compound & symmetry & method & remark & net magnetization [μB/atom] & experiment \\
\hline
Nb2Ca6S11 & P-3, #147 & DFT-r2SCAN & - & 0.00 & - \\
GaNaBr2F2 & Cmcm, #63 & DFT-r2SCAN & - & 0.00 & - \\
Rh3EuB2 & P6/mmm, #191 & DFT-r2SCAN & - & 1.16 & Rh3EuB2 (phase not stated): saturation moment per atom 0.0933 μB (ground state) \\
CrCuRbF6 & Pnma, #62 & r2SCAN+rVV10 & the magnetic order is undecided & 0.00 & - \\